Calculated properties

Crystal  Space group  Case  Theory  Remark  Electron effective mass [mₑ]
beta-Y2NCl3  C2/m  -  PBEsol  -  1.40
TlCaI3  P21/m  2D sheet, 3 monolayers  vdW-DF-cx  -  1.14
GaIn3S6  P1  -  r²SCAN  -  0.24
Sr5BaS3I6  Cm  -  r²SCAN+D3(BJ)  doubtful  0.82
AuAsO4  I-4  -  r²SCAN  -  2.10
BiCuRb5Sb  R3m  -  r²SCAN  -  0.19
SrSbAsO6  P312  -  PBEsol  -  0.42
GaAlIn2Se3Te  Pm  -  AK13  doubtful  0.33
Re2ZnO8  P-3m1  -  LDA  -  2.49
ZrS2  R-3m  2D sheet, 2 monolayers  r²SCAN+D3(BJ)  -  0.51
AlPtTa  F-43m  -  PBEsol  -  0.14
Nb2Co2GaSb  I-42d  -  r²SCAN  doubtful  0.29
TlLiCl4  C2/m  -  r²SCAN+D3(BJ)  -  0.53
MoYN3  Pmc21  -  mTASK  -  1.66
CuScSSe  C2/m  -  PBEsol  -  0.75
C16N8H48Br3Cl  P1  -  HLE16  -  1.35
BiSbTe3  Pmn21  2D sheet, 2 monolayers  LDA  -  0.14
HfSHBr  R3m  -  HSE06+D3  -  0.72
YClBr2  C2/m  -  optB88-vdW  doubtful  1.04
Cu2K2SiC3  I4mm  -  MS2  -  0.47
Cd5HgS3Se3  Cm  -  LDA  doubtful: the gap is so narrow that the bands may be inverted  0.04
Sr2Ag4TeS3  Amm2  -  BEEF-vdW  -  0.14
CaSb2O4  C2/m  -  LDA  -  0.83
Pb3S2Br2  C2/m  -  PBEsol  -  0.30